Computed values

tetragonal SrCaLa4In2N2 (I4/mmm) was studied in DFT-PBEsol, where its formation energy equals -0.85 eV per atom.